First-principles data

| formula | system | method | min. W-W bond distance [Å] | largest bonded W–W distance [Å] | W–F bond length to the adsorbate [Å] |
|---|---|---|---|---|---|
| clean W(110) surface | surface W atom (bonded to 10 W, and to F of the adsorbate; level with the adsorbate-free surface's top heavy atom) beside intact adsorbed hexafluoroacetylacetone (enol), adsorbed at an areal density of 0.88/nm² | r2SCAN+rVV10 | 2.68 | 3.19 | 2.52 |